{"compound": "dissociative (e,2e) reaction of gas-phase C₂F₃ leading to neutral CF₂C and the F⁺ ion", "system": "parent molecule: trifluorovinyl radical", "method": "r²SCAN-D4//ωB97X-D3(BJ)", "remark": "not checked against measurements", "0 K thermochemical threshold energy [eV]": 22.44}
{"compound": "gas-phase ion-pair formation e⁻ + IrCp(CO) → IrCp⁻ + CO⁺ + e⁻", "method": "r²SCAN-D4//ωB97X-D3(BJ)", "remark": "not checked against measurements; a ground state's spin is unsure", "0 K thermochemical threshold energy [eV]": 15.94}
{"compound": "gas-phase electron-impact dissociative ionization Ga(NCO) + e⁻ → Ga⁺ + NCO + 2e⁻", "method": "PBE0-D3(BJ)//ωB97X-D3(BJ)", "remark": "not checked against measurements", "0 K thermochemical threshold energy [eV]": 10.63}
{"compound": "gas-phase dissociative electron attachment e⁻ + AlCl(NHtBu) → AlCl⁻ + NHtBu", "method": "B2GP-PLYP-D3(BJ)//ωB97X-D3(BJ)", "remark": "not checked against measurements", "0 K thermochemical threshold energy [eV]": 2.19}
{"compound": "gas-phase dissociative ionization e⁻ + SeMeBr → SeMe⁺ + Br + 2 e⁻", "method": "r²SCAN-D4//ωB97X-D3(BJ)", "remark": "not checked against measurements", "0 K thermochemical threshold energy [eV]": 11.04}
{"compound": "electron-impact ion-pair formation from gas-phase Zn(NCO) giving Zn⁺ + NCO⁻", "method": "CCSD(T)//ωB97X-D3(BJ)", "remark": "not checked against measurements", "0 K thermochemical threshold energy [eV]": 7.82}
{"compound": "gas-phase dissociative electron attachment e⁻ + Ir(acac) → Ir + acac⁻", "system": "acac: acetylacetonato", "method": "B2GP-PLYP-D3(BJ)//ωB97X-D3(BJ)", "remark": "not checked against measurements; includes a large, rough spin-orbit shift", "0 K thermochemical threshold energy [eV]": 0.56}
{"compound": "the gas-phase ion-pair formation e⁻ + ZrCl(OEt) → Zr(OEt)⁺ + Cl⁻ + e⁻", "method": "r²SCAN-D4//ωB97X-D3(BJ)", "remark": "not checked against measurements; a ground state's spin is unsure", "0 K thermochemical threshold energy [eV]": 7.48}
{"compound": "the gas-phase dissociative electron attachment e⁻ + Ta(allyl)Cl4 → Ta(allyl)Cl3⁻ + Cl", "method": "r²SCAN-D4//ωB97X-D3(BJ)", "remark": "not checked against measurements", "0 K thermochemical threshold energy [eV]": 1.26}
{"compound": "gas-phase electron-impact dissociative ionization Ni(allyl) + e⁻ → allyl⁺ + Ni + 2e⁻", "method": "ωB97M-V//ωB97X-D3(BJ)", "remark": "not checked against measurements; unsure, as CCSD(T) disagrees", "0 K thermochemical threshold energy [eV]": 10.02}
{"compound": "non-resonant production of the Mn⁺/S⁻ ion pair by electron impact on gaseous MnS", "method": "B2GP-PLYP-D3(BJ)//ωB97X-D3(BJ)", "remark": "not checked against measurements", "0 K thermochemical threshold energy [eV]": 8.02}
{"compound": "gas-phase dissociative ionization e⁻ + SnH2(vinyl) → SnH(vinyl)⁺ (rearranged) + H + 2 e⁻", "method": "CCSD(T)//ωB97X-D3(BJ)", "remark": "not checked against measurements", "0 K thermochemical threshold energy [eV]": 8.59}